Calculated properties

| compound | system | theory | remark | result |
|---|---|---|---|---|
| Lu-doped wurtzite GaN with Lu on 4.17% of cation sites | stress-free, one quasi-random Ga46Lu2N48 cell, single domain | DFT-PBEsol | the same calculation in r2SCAN+rVV10 missed its lab check | piezoelectric charge coefficient (d33) 3.3 pm/V; piezoelectric charge coefficient (d31) -1.7 pm/V; piezoelectric charge coefficient (d15) -3.4 pm/V; substrate-clamped piezoelectric response d33,f along c 2.34 pm/V |
| polar orthorhombic (Pca21) Hf0.5Zr0.5O2 with La on 18.8% of the cation sites and compensating vacancies on 4.69% of the O sites | stress-free, one quasi-random Hf13Zr13La6O61 cell, single domain, axis 1 the long one and 3 along the polarization as counted from fluorite | DFT (LDA) | not checked against measurements; functionals disagree widely | piezoelectric charge coefficient (d33) -1.0 pm/V; substrate-clamped piezoelectric response d33,f along c -0.99 pm/V |
| Lu-doped wurtzite GaN with Lu on 50% of cation sites | stress-free, one quasi-random Ga24Lu24N48 cell, single domain | DFT-r2SCAN | the same calculation in r2SCAN+rVV10 missed its lab check | piezoelectric charge coefficient (d33) 31.1 pm/V; piezoelectric charge coefficient (d31) -12.0 pm/V; piezoelectric charge coefficient (d15) -2.5 pm/V; substrate-clamped piezoelectric response d33,f along c 13.76 pm/V |
| polar orthorhombic (Pca21) ZrO2 with Lu on 12.5% of the cation sites and Ta on 12.5% of the cation sites | stress-free, one quasi-random Zr24Lu4Ta4O64 cell, single domain, axis 1 the long one and 3 along the polarization as counted from fluorite | DFT (LDA) | not checked against measurements | piezoelectric charge coefficient (d33) -3.4 pm/V; piezoelectric charge coefficient (d31) -1.4 pm/V; piezoelectric charge coefficient (d32) -2.3 pm/V; piezoelectric charge coefficient (d15) -2.1 pm/V; piezoelectric charge coefficient (d24) 9.2 pm/V; substrate-clamped piezoelectric response d33,f along c -4.76 pm/V |
| polar orthorhombic (Pca21) ZrO2 with La on 6.25% of the cation sites, Si on 3.12% of the cation sites and compensating vacancies on 1.56% of the O sites | stress-free, one quasi-random Zr29La2SiO63 cell, single domain, axis 1 the long one and 3 along the polarization as counted from fluorite | r2SCAN+rVV10 | not checked against measurements; uncertain, as one strain is very soft | piezoelectric charge coefficient (d33) -17.8 pm/V; piezoelectric charge coefficient (d31) -16.8 pm/V; piezoelectric charge coefficient (d32) -39.2 pm/V; piezoelectric charge coefficient (d15) 191.9 pm/V; piezoelectric charge coefficient (d24) 189.7 pm/V |
| wurtzite GaN with oxygen substituted on 12.5% of anion sites and a compensating cation-vacancy concentration of 4.17% of cation sites | stress-free, Ga46N42O6 cell, single domain | DFT-PBEsol | the same calculation in r2SCAN+rVV10 missed its lab check | piezoelectric charge coefficient (d33) 3.0 pm/V; piezoelectric charge coefficient (d31) -1.6 pm/V; piezoelectric charge coefficient (d15) -3.6 pm/V; substrate-clamped piezoelectric response d33,f along c 2.23 pm/V |
| polar o-HfO₂ co-doped on the cation sublattice with La (6.25%) and Nb (6.25%) | stress-free, one quasi-random Hf28La2Nb2O64 cell, single domain, axis 1 the long one and 3 along the polarization as counted from fluorite | r2SCAN+rVV10 | not checked against measurements | piezoelectric charge coefficient (d33) -2.7 pm/V; piezoelectric charge coefficient (d31) -3.8 pm/V; piezoelectric charge coefficient (d32) -1.5 pm/V; piezoelectric charge coefficient (d15) -3.1 pm/V; piezoelectric charge coefficient (d24) 7.6 pm/V; substrate-clamped piezoelectric response d33,f along c -4.39 pm/V |
| wurtzite GaN with Sc on 66.7% of the cation sites | stress-free, one quasi-random Sc32Ga16N48 cell, single domain | r2SCAN+rVV10 | this method missed its lab check | piezoelectric charge coefficient (d33) 63.4 pm/V; piezoelectric charge coefficient (d31) -19.5 pm/V; piezoelectric charge coefficient (d15) -0.3 pm/V; substrate-clamped piezoelectric response d33,f along c 32.80 pm/V |